Simulation summary

crystal; space group; system; method; cell volume per atom [Å^3/atom]
monoclinic Fe17O24; Pm; -; r2SCAN+U; 11.0
rhombohedral Cs2LiCu3F12; R-3m; -; HSE06; 14.7
monoclinic SrAgAl; C2/m; -; r²SCAN; 25.4
tetragonal Ga2HfO3; I4/mmm; -; r²SCAN; 12.2
monoclinic MgAl2SiN4; Pc; -; r²SCAN; 10.5
tetragonal NaCdOF; P4/mmm; -; r²SCAN; 12.7
triclinic SrNbWTe5; P-1; -; r²SCAN; 30.1
orthorhombic Sr3Mo2Al3; Cmcm; -; r²SCAN; 30.6
cubic Fe7Ge; Im-3m; -; r2SCAN+rVV10; 11.8
In2BiSe; R-3m; no spin; r2SCAN+rVV10; 27.3
rhombohedral LiHgTe2; R-3m; -; r2SCAN+rVV10; 25.5
NiGa2O4; Imma; -; r2SCAN+U; 10.1
cubic Fr2AgInBr6; Fm-3m; -; HSEsol; 33.0
monoclinic ZrTa2O6; P21/c; -; HSE06; 12.1
orthorhombic SnIrS4; Pbcm; -; r2SCAN+rVV10; 21.4
tetragonal Ba3RuNb4O15; P4/mbm; -; r²SCAN; 13.7